Q: What does r2SCAN give for PuMnRuSi2 (I-4m2, no. 119)?
A: The calculated band gap with spin-orbit coupling is 0.00 eV.

Task: estimate the r2SCAN result for Ba2CaBiO6 (R-3, no. 148).
Answer: calculated band gap with spin-orbit coupling 0.00 eV

Q: What does r2SCAN give for Pt2Zn (C2/m, no. 12)?
A: The calculated band gap with spin-orbit coupling is 0.00 eV.

Task: estimate the r2SCAN result for TlRuOsO6 (Ima2, no. 46).
Answer: calculated band gap with spin-orbit coupling 0.00 eV

Task: estimate the r2SCAN+rVV10 result for La4BiSbAs2 (P2/m, no. 10).
Answer: calculated band gap with spin-orbit coupling 0.00 eV

Q: What does HSE06 give for Nb4SbS8 (P63/mmc)?
A: The calculated band gap with spin-orbit coupling is 0.00 eV.

Task: estimate the HSE06 result for La3TeO7 (Cmcm, no. 63).
Answer: calculated band gap with spin-orbit coupling 0.00 eV

Task: estimate the r2SCAN result for Sr2PtGa3 (Fmmm, no. 69).
Answer: calculated band gap with spin-orbit coupling 0.00 eV

Task: estimate the HSE06 result for SbAs2P (R3m, no. 160).
Answer: calculated band gap with spin-orbit coupling 0.00 eV

Q: What does HSE06 give for Pd7SnAs2Te2 (I4/mmm, no. 139)?
A: The calculated band gap with spin-orbit coupling is 0.00 eV.

Q: What does r2SCAN give for Ta2AlB6 (P6/mmm, no. 191)?
A: The calculated band gap with spin-orbit coupling is 0.00 eV.

Q: What does HSE06 give for Ba3Sb2 (I-42d, no. 122)?
A: The calculated band gap with spin-orbit coupling is 0.45 eV.

Q: What does HSE06 give for Sn4TeSe3 (Pm, no. 6)?
A: The calculated band gap with spin-orbit coupling is 0.00 eV.

Q: What does HSE06 give for La6SnSe3S2 (C2/m)?
A: The calculated band gap with spin-orbit coupling is 0.00 eV.

Q: What does r2SCAN+rVV10 give for CuSnGeTe3 (P21/m, no. 11)?
A: The calculated band gap with spin-orbit coupling is 0.00 eV.

Task: estimate the r2SCAN result for Hf6FeAl2 (P-62m, no. 189).
Answer: calculated band gap with spin-orbit coupling 0.00 eV